Calculated properties

compound, symmetry, case, theory, remark, result
RuNi, #123, -, r²SCAN, -, density of states within about 0.2 eV of the Fermi level 1.181 states/eV per atom; mean Fermi velocity 4.285 10⁵ m/s
VAsBr, -, sheet, GGA-PBE, doubtful: the smearing may have much effect on the result, ionization energy 3.97 eV
Fe2CoNi, P-6m2, -, MS2, doubtful: it includes the strain energy of another functional's geometry, formation energy 0.11 eV per atom
LiAg2Sb, #225, -, PBE+D3, -, lowest optical phonon at the zone centre (negative if imaginary) 83.10 cm⁻¹